Simulation summary

Formula	Symmetry	Case	Functional	Remark	Result
ferroelectric LiNbO3	R3c	Ag on Nb's site	DD-RSH-CAM	-	distance from the Ag atom to its nearest neighbour, O (charge -4) 2.22 Å; displacement of the Ag atom from the lattice site (charge -4) 0.08 Å
an extra Ni atom in amorphous AlN	-	charge +2, Fermi level at mid-gap, mean over cells' lowest sites	PBEsol on r2SCAN geometries	not checked against measurements; a learned potential made the glass	solution energy (against bulk Ni) 1.98 eV; solution energy (against a free Ni atom) -3.48 eV
(2×1)-reconstructed Ge(100) surface with each dimer atom capped by a single H	-	band of the antisymmetric Hf-N stretch of N bonded to two C and Hf (mixed with the rock of CH3 bonded to N; symmetric N-C stretch of CH3 bonded to N; 2 modes per cell) at the reacting site after the step Ge-H* + Hf(NMe2)4 → Ge-Hf(NMe2)3* + HNMe2, 1.3 nm² cell	GGA-PBEsol	not checked against measurements; the product may have lower forms	infrared intensity (per cell, field normal to the surface) 0.6 km/mol
bilayer of GaSe-type GaInS2 (S-In-Ga-S from the bottom) on PtSe2 midway between AbC AccA and AbC BaaB stacking	-	sites lettered from the bottom, anions in capitals, strained to a common lattice	r2SCAN+rVV10	not checked against measurements	energy relative to AbC AccA stacking 16.72 meV per unit cell; interlayer spacing between the facing atomic planes 3.201 Å; electrostatic potential step (vacuum above minus below) 454.7 mV
monoclinic HfO2	P21/c	interstitial W	G0W0@r2SCAN + r2SCAN relaxation energies	a lower state may be missing; spin-orbit coupling matters here, and is left out; less sure for a partly filled d or f shell; a charge may not be stable; the host's gap may be too narrow; not converged with the cell's size; not checked against measurements	transition level above valence band (-1/-2) 5.26 eV
threefold-coordinated Si atom bonded to two Si and one O, close to the HfSiO₄/Si(001) interface	-	0.7 Å into the Si from interface 1, the upper (001) face of Si against HfSiO4, total charge 0, reaction: Si-H + HF → Si-F + H2	HISS + transition-state theory with a kT/h prefactor	one path at one site in one model; not checked against measurements	log10 of the zero-point-corrected forward rate per second (at 125 °C) 6.3; log10 of the zero-point-corrected forward rate per second (at 400 °C) 9.2; log10 of the zero-point-corrected reverse rate per second (at 125 °C) -8.2; log10 of the zero-point-corrected reverse rate per second (at 400 °C) 0.7
hydroxylated α-cristobalite SiO₂(101) (single silanols, 4.9 OH/nm²)	-	band of the bend of OH bonded to Si (mixed with the Si-O stretch of OH bonded to Si; motion of the slab's own bonds; the lower in wavenumber of 2 such; one mode per cell) at the reacting site before the step O-SiMe3* + AlCl3 → O-AlCl2* + SiMe3Cl (earlier: SiMe3(NMe2) binds at O-H and loses NMe2 as HNMe2), 1.6 nm² cell	GGA-PBEsol	not checked against measurements; rough, from few k-points	infrared intensity (per cell, summed over both in-plane directions) 190 km/mol
bare Cu(111)	-	one impact of a neutral 50 eV Ar atom, incident along the normal, on a line that passes 0.71 Å from Cu at the top and 1.90 Å from Cu at the top, slab at 0 K	r2SCAN molecular dynamics	not checked against measurements; one trajectory, not a mean	number of the slab's bonds left broken (between the atoms that remain, after relaxing) 18; number of new bonds in the slab (between the atoms that remain, after relaxing) 13
the reaction SiCl3N(CH3)2* → N(CH3)2* + SiCl3* on Co/Si-terminated CoSi2(110)	-	-	harmonic transition-state theory on r2SCAN+rVV10//rev-vdW-DF2	the same calculation in rev-vdW-DF2 missed its lab check on barriers; DFT didn't follow the whole path	log10 of the forward rate constant in s⁻¹ (200 °C) 5.4; log10 of the forward rate constant in s⁻¹ (300 °C) 6.5; log10 of the forward rate constant in s⁻¹ (400 °C) 7.3; log10 of the backward rate constant in s⁻¹ (300 °C, per site at unit coverages) -2.8; log10 of the reaction probability per collision from the gas (300 °C) -4.3
transition state of the gas-phase protolysis Pt(CH3)3Cp + HI → Pt(CH3)2CpI + CH4	-	singlet path, step 1 of 2	ωB97X-D3(BJ)	-	Pt-C distance (bond that the reaction breaks) 2.23 Å; Pt-C Mayer bond order (bond that the reaction breaks) 0.61; H-I distance (bond that the reaction breaks) 2.16 Å; H-I Mayer bond order (bond that the reaction breaks) 0.46; Pt-I distance (bond that the reaction forms) 3.67 Å; Pt-I Mayer bond order (bond that the reaction forms) 0.09
cation–anion codoped Pca2₁ ZrO₂ (Y on 3.12% of cation sites, H on 1.56% of anion sites)	-	stress-free, one quasi-random Zr31YO63H cell	HSE	not checked against measurements	computed band gap (counting any defect levels) 5.52 eV
ZnO (P63mc) with Be on 1.39% of the Zn sites (5.9×10²⁰ cm⁻³)	-	periodic array of neutral dopants, at the undoped r2SCAN lattice	r²SCAN	not checked against measurements	mean linear lattice strain if the cell were freed -0.242 %; lattice strain along c if the cell were freed -0.238 %; lattice strain perpendicular to c if the cell were freed -0.244 %; linear lattice strain per dopant density -4.12 Å³; computed change in the band gap from the dopants' lattice strain alone 0.011 eV
beta-Si₃N₄ (0001) surface, 6.0 NH₂/nm² + 6.0 NH/nm²	-	reaction N-SiH2Cl* + NH3 + NH3 → N-SiH2(NH2)* + NH3·HCl (co-reactant's ligand exchange; following N-H* + SiH2Cl2 → N-SiH2Cl* + HCl; the grafted Si is bonded to one NH of the surface), 1.50 nm² cell	HSE06-D3(BJ)//r2SCAN+rVV10	r2SCAN+rVV10 missed its lab check on barriers	activation barrier (from the adsorbed state) 0.38 eV; transition-state energy (relative to the separated reactants) -0.30 eV; reverse barrier (from the adsorbed products) 0.27 eV
corundum (alumina)	-	substitutional Zn impurity at the Al site neighboring H in an interstitial position, charge +2, spin 1, about C1 symmetry, nucleus: O with 3 Al at 1.88 to 2.00 Å, 2.72 Å from the atom with the most spin	HSE	-	isotropic ¹⁷O hyperfine coupling a -26.0 MHz; axial ¹⁷O hyperfine coupling b (A∥ = a + 2b) -59.2 MHz; quadrupole coupling eQVzz/h of ¹⁷O -12.2 MHz; field-gradient asymmetry η 0.19; net spin on the atom (in its Voronoi cell) 0.763 electrons; net s spin on the atom (in its PAW sphere) 0.012 electrons
C	Fd-3m	Be on C's site next to Mg on C's site, charge -1, spin 1/2, about Cs symmetry, nucleus: C with 4 C at 1.53 to 1.55 Å, 2.37 Å from the atom with the most spin	DD-PBE0 on HSE06 geometries	-	isotropic ¹³C hyperfine coupling a 24.5 MHz; axial ¹³C hyperfine coupling b (A∥ = a + 2b) 4.16 MHz; net spin on the atom (in its Voronoi cell) 0.031 electrons
gallium nitride (GaN)	-	substitutional Al impurity at the Ga site, charge 0, C3v symmetry, local vibrational mode: the 2nd highest of 2, in a phonon gap	HSE06 at r2SCAN's lattice	its lab check passed, but had no case like this	harmonic wavenumber 389 cm-1
zinc-blende GaP	F-43m	Pd on Ga's site, charge 0, spin 3/2, about Td symmetry, nucleus: Ga with 4 P at 2.36 Å, 7.7 Å from the atom with the most spin, mean of 12 alike	DD-PBE0 on HSE06 geometries	the ground state is unsure; the isotropic part lacks core polarization	isotropic ⁶⁹Ga hyperfine coupling a 3.84 MHz; axial ⁶⁹Ga hyperfine coupling b (A∥ = a + 2b) 0.54 MHz
amorphous form of In₂O₃	-	metal atom (of those within 4 Å) whose 1s level changes most at an O vacancy (charge +2)	r2SCAN ΔSCF	not checked against measurements; a learned potential made the glass; without the cell's charged background, about 0.2 eV higher per unit of positive charge; some sites aren't minima in HSE06; some sites include a lasting rearrangement of the glass	core-level In 3d binding-energy shift (relative to its element's mean in the defect-free film, mean over 29 sites where that is In) 0.36 eV; core-level In 3d binding-energy shift (relative to its element's mean in the defect-free film, lowest of 29 sites where that is In) -0.17 eV; core-level In 3d binding-energy shift (relative to its element's mean in the defect-free film, highest of 29 sites where that is In) 0.81 eV; core-level In 3d binding-energy shift (relative to its element's mean in the defect-free film, mean over the 6 sites where it's bonded to 4 O) 0.43 eV; core-level In 3d binding-energy shift (relative to its element's mean in the defect-free film, mean over the 21 sites where it's bonded to 5 O) 0.33 eV
aluminum fluoride (AlF₃)	-	fluorine recoil atom, α-AlF3 structure, bonded to 2 Al, 176-atom cell at 0 K, kicked about 3° off the line of one of its bonds, towards that neighbour, 3° from pointing at a bonded neighbour, 124° from the c axis, on a line that passes 0.1 Å from the Al atom 1.8 Å ahead	r2SCAN molecular dynamics	not checked against measurements; the pseudopotentials are a few % off in the closest collision; from the kinematics of one head-on collision with a free atom	minimum H ion energy to give the threshold recoil (for any lasting damage) 281 eV; minimum He ion energy to give the threshold recoil (for any lasting damage) 93.6 eV; minimum B ion energy to give the threshold recoil (for any lasting damage) 58.2 eV; minimum F ion energy to give the threshold recoil (for any lasting damage) 53.8 eV; minimum Ar ion energy to give the threshold recoil (for any lasting damage) 61.6 eV; minimum As ion energy to give the threshold recoil (for any lasting damage) 83.4 eV
ZrSSe (S-Zr-Se from the bottom) on HfSe₂ bilayer in AbC CbA stacking	-	sites lettered from the bottom, anions in capitals, strained to a common lattice	optB86b-vdW	not checked against measurements; sensitive to the choice of valence shells	energy relative to AbC AcB stacking 61.37 meV per unit cell; interlayer spacing between the facing atomic planes 3.532 Å
Cl-passivated Si(100) (2×1), one Cl per dimer atom, after 3.4 per nm² of Cl-to-F exchange	-	one impact of a neutral 25 eV Ar atom, incident along the normal, on a line that passes 1.55 Å from F 1.5 Å above the top and 1.89 Å from Si at the top, slab at 0 K	r2SCAN molecular dynamics	one trajectory, not a mean	kinetic energy of the atoms that stay (at the run's end, after 551 fs) 7.59 eV; gain in potential energy (at the run's end, after 551 fs) 6.90 eV; energy carried off by the damping that stands for the surrounding solid (at the run's end, after 551 fs) 9.40 eV
elementary step CH₃OH* → CH₃O* + H* on Cl-covered Mo(110) with 5.3 preadsorbed Cl atoms per nm²	-	1.12 nm² cell	rev-vdW-DF2	not checked against measurements	reaction energy (each species adsorbed separately) -1.20 eV
amorphous Si₅₂N₅₆H₁₆ (a model of Si-rich SiN:H at 13 at.% H concentration)	-	reaction Si-H + HBr → Si-Br + H2 of one molecule with one Si-H bond, at one 1.48 Å bond picked for a low transition state, with the attacked Si bonded to 1 H and 3 N, and the leaving H to 1 Si	r2SCAN+rVV10	barely checked against measurements; the glass is a bond-switching model; probably about 0.2 eV too low, to judge by coupled cluster on molecules	transition-state energy (relative to the free gas and the empty glass) 0.62 eV; activation barrier (from the molecule's lowest state beside the bond) 1.04 eV
amorphous Ru₅₀Ti₅₀ with one Ti atom replaced by Ga	-	mean over sites	RPBE on r2SCAN geometries	not checked against measurements; a learned potential made the glass; only 1 site gave a value; sites were chosen for an easy hop of the host's atom	binding energy to a neighbouring Ti vacancy (positive if they attract) 0.11 eV; barrier to hop into a neighbouring Ti vacancy 0.88 eV